{"compound": "Bi3SbTe6", "space_group": "No. 8", "system": "isolated sheet, layer number N = 1", "method": "PBE+D3(BJ)", "mean distance to the nearest neighbour [Å]": 3.051, "height between the outermost atoms [Å]": 7.555, "lattice constant a [Å]": 4.312, "lattice constant b [Å]": 7.479}
{"compound": "MnO6SnSr2", "space_group": "No. 164", "method": "DFT-PBE", "hole mass (harmonic mean over directions) [m_e]": 3.101, "highest zone-centre vibration of the computed cell [cm⁻¹]": 622.9, "largest spin moment on one atom [μB]": 2.730, "shear modulus (Hill average) [GPa]": 23.09, "Young's modulus (Hill average) [GPa]": 61.88, "elastic constant C11 [GPa]": 115.6}
{"compound": "YScAl2N4", "space_group": "Cmmm", "method": "mBJ", "hole mass (harmonic mean over directions) [m_e]": 0.366}
{"compound": "CaIrO3", "space_group": "Cmcm", "system": "neutral O vacancy (5-fold site), 30-atom cell", "method": "DFT-r2SCAN", "density of states within about 0.4 eV of the Fermi level [states/eV per atom]": 0.381, "spin polarisation near the Fermi level [%]": -14.03}
{"compound": "GeSi3C3Sn", "space_group": "Cm", "method": "MACE-MPA-0 (machine-learned potential)", "formation energy [eV per atom]": 0.4}
{"compound": "W2CTa", "space_group": "R-3m", "system": "Bi substituting for Ta, 1 in 7", "method": "DFT-PBE", "density of states within about 0.4 eV of the Fermi level [states/eV per atom]": 0.526}
{"compound": "CNNbTa", "space_group": "No. 6", "system": "neutral Vac_Nb defect (site 1 of 3), 24-site supercell, all Δμ = 0 relative to the elemental phases", "method": "DFT-PBEsol", "formation energy [eV]": 1.5}
{"compound": "IrRu", "space_group": "No. 166", "system": "Co_Ir defect, sublattice concentration 1/16", "method": "DFT-PBE", "density of states within about 0.4 eV of the Fermi level [states/eV per atom]": 1.017}
{"compound": "SnGe2Si5", "space_group": "Amm2", "method": "DFT-PBE", "calculated band gap [eV]": 0.0}
{"compound": "wolframite-type ScTaO4", "space_group": "P2/c", "system": "(001) surface, 7.7 Å film", "method": "DFT-PBE", "electron affinity [eV]": 3.5}
{"compound": "Na2ZnHfO4", "space_group": "C2/m", "system": "La substituting for Hf, 16.7% La", "method": "DFT-PBEsol", "lattice constant a [Å]": 10.98, "lattice constant b [Å]": 3.176, "lattice constant c [Å]": 5.489, "mean distance from the doped site to its 6 nearest neighbours [Å]": 2.342, "change in volume per atom [%]": 2.721}
{"compound": "MoS3Se4TeW3", "space_group": "No. 6", "method": "HSEsol", "calculated band gap [eV]": 1.2}
{"compound": "Al6As2PSb3", "space_group": "No. 8", "system": "(010) surface, film thickness 6.2 Å", "method": "MACE-MPA-0 (machine-learned potential)", "surface energy [J/m²]": 0.5}
{"compound": "LaO3Y", "system": "film with its surfaces parallel to the (010) planes, thickness: approx. 8 Å, indexing: ordered cell", "method": "DFT-PBEsol", "ionization energy [eV]": 4.3}
{"compound": "ordered Hf0.5Zr0.5C", "space_group": "No. 166", "system": "(11-20) surface, film thickness 8.2 Å", "method": "PET-MAD-S 1.6 (machine-learned potential)", "surface energy [J/m²]": 3.7}
{"compound": "MoO3", "system": "isolated sheet", "method": "DFT-PBEsol", "calculated widest gap near the Fermi level [eV]": 1.899, "calculated gap between filled and empty levels [eV]": 1.899}
{"compound": "YGaAlN3", "space_group": "P21", "method": "DFT-PBE", "lowest optical phonon at the zone centre (negative if imaginary) [cm⁻¹]": 132.0}
{"compound": "CLaLuO", "space_group": "No. 160", "method": "DFT-PBEsol", "volume [Å³ per atom]": 16}
{"compound": "As2Co", "space_group": "No. 14", "system": "(010) surface, film thickness 8.7 Å", "method": "SevenNet-l3i5 (machine-learned potential)", "surface energy [J/m²]": 1.0}
{"compound": "ordered GaSb0.5P0.5", "space_group": "No. 115", "method": "DFT-PBE", "energy of mixing from GaSb and GaP in the F-43m structure [meV/atom]": 74.70}
{"compound": "spinel Ge3N4", "method": "revPBE", "remark": "doubtful: it includes the strain energy of another functional's geometry", "formation energy [eV per atom]": 0.2, "observed": "Ge3N4 (phase not stated): formation enthalpy = -61.9 kJ/mol (298 K)"}
{"compound": "GeSi3", "space_group": "P3m1", "system": "(11-20) surface, 5.8 Å film, hydrogen-capped", "method": "DFT-PBE", "calculated band gap [eV]": 2.2}
{"compound": "InLiO", "space_group": "No. 123", "system": "Co_Li defect, x_Co = 12.5%", "method": "DFT-PBEsol", "lattice constant a [Å]": 2.939, "lattice constant c [Å]": 4.641, "mean distance from the doped site to its 4 nearest neighbours [Å]": 1.883, "change in volume per atom [%]": 1.155}
{"compound": "MoNb2Si8Ti", "space_group": "No. 21", "system": "In_Si defect (next to 1 Mo, 3 Nb, 9 Si and 1 Ti), sublattice concentration 1/16", "method": "DFT-PBEsol", "density of states within about 0.4 eV of the Fermi level [states/eV per atom]": 0.385}